optB86b-vdW predicts that NbScSi [P4/nmm, no. 129] (remark: doubtful: it includes the strain energy of another functional's geometry) has an enthalpy of formation of -0.65 eV per atom.
SevenNet-l3i5 (machine-learned potential) predicts that U2SbN2 [I4/mmm, no. 139] has an elastic stiffness coefficient c44 of 38.36 GPa, a ν_VRH of 0.315, a longitudinal sound velocity vl (polycrystalline) of 3.627 km/s, a polycrystalline transverse sound velocity of 1.886 km/s and a Debye characteristic temperature from elastic data of 237.4 K.
DFT-r2SCAN predicts that Cu4In4TeSe3S4 [P1] has a GH of 23.58 GPa, a Hill Young's modulus EH of 62.74 GPa, a max. Γ phonon freq. (computed cell) of 324.5 1/cm, an enthalpy of mixing ΔH_mix from the P1 end members CuInSeS and CuInTeS of 10.21 meV/atom, a ν_VRH of 0.331 and a longitudinal sound velocity vl (polycrystalline) of 4.182 km/s.
DFT-HSE06 gives V4GeSiN2 [P-6m2, no. 187] a DOS near EF (about ±0.2 eV) of 0.644 states/eV per atom.
DFT-PBEsol predicts that the (110) surface of Hf5MoFe4 [P4/mmm] (4.4 Å film) has an E_surf of 2.24 J m-2.
SG4 gives a neutral Ba vacancy (site 3 of 3) in KBa3Nb4O12 [P4/mmm] (40-atom cell, from the pure elements) (remark: doubtful: it includes the strain energy of another functional's geometry) an energy of formation of 3.62 eV.
MACE-MPA-0 (machine-learned potential) gives AcHO2 [P21/m] (remark: without LO-TO splitting) a highest optical phonon frequency at Γ of 3722 1/cm.
DFT-PBEsol predicts that a neutral vacant Mo site (Va_{Mo}) in MoV4Zr [F-43m, no. 216] (24 atoms per supercell, pure elements as reference) has an energy of formation of 4.87 eV.
DFT-PBEsol predicts that the (001) surface of BaCu2S2 [Pnma] (5.1 Å film) has an ionization potential (IP) of 3.74 eV.
DFT-PBEsol gives Hg substituting for Cd (Hg_{Cd}) (site 5 of 5) in Cd8Se3Te5 [Cm, no. 8] (sublattice concentration 1/16) a substitution energy of 0.56 eV.
DFT-PBEsol gives Rh9MoTa2 [P4/mmm, no. 123] a DOS near EF (about ±0.4 eV) of 0.626 states/eV per atom.
PET-OMat-S (machine-learned potential) predicts that a 2D sheet of ScTe3 [Cmcm, no. 63] (1L) (remark: doubtful: it includes the strain energy of another functional's geometry) has an enthalpy of formation of -0.70 eV per atom.
optB88-vdW predicts that A15 Mo3Si has a DOS near EF (about ±0.4 eV) of 0.496 states/eV per atom.
PBEsol+DMFT gives NiYP2 [I-4m2, no. 119] a long-time d-shell moment in the paramagnet (maximum over sites) of 0.026 μ_B, a largest equal-time local magnetic moment of any d shell of 0.985 μ_B and a mass enhancement m*/m of 1.082.
PET-OMat-S (machine-learned potential) predicts that a Ni3Fe2Mn(110) slab [Amm2, no. 38] (4.9-Å-thick slab) has an E_surf of 2.34 J m-2.
N12 gives the (100) surface of SrCaTe4 [P4/nbm] (3.4 Å film) an E_surf of 0.44 J m-2.
vdW-DF3-opt1 gives a Zn3CdSe2Te2(11-20) slab [R3m, no. 160] (10.5-Å-thick slab) an E_vac − E_CBM of 4.23 eV.
DFT-HSE06 gives a neutral N-on-Ga antisite (N_{Ga}) (site 1 of 3) in Al3Ga3NAs5 [Pm, no. 6] (24-atom supercell) a DOS near EF (about ±0.4 eV) of 0.055 states/eV per atom.
HISS gives a 2D sheet of ZrSn2F8 [C2/m, no. 12] (1L) (remark: doubtful) a hole effective mass (harmonic mean over directions) of 1.921 m_0.
DFT-PBEsol gives Ta2HfSi2 [P4/mbm, no. 127] a DOS near EF (about ±0.4 eV) of 0.290 states/eV per atom.
rVV10 gives a 2D sheet of NbMoVS6 [Cm, no. 8] (1L) an energy of cleavage of 0.49 J m-2.
DFT-PBEsol gives InAgSbS4 [Imma, no. 74] a DOS near EF (about ±0.4 eV) of 0.314 states/eV per atom.
DFT-PBEsol predicts that a Co2MoTi3Si3(010) slab [Amm2, no. 38] (16.1-Å-thick slab) has an E_surf of 2.85 J m-2.
HISS gives a NiNa2RbO2(100) slab [I4/mmm, no. 139] (4.6-Å-thick slab) (remark: doubtful: this k-mesh is coarse for a metal) an ionization potential (IP) of 3.27 eV.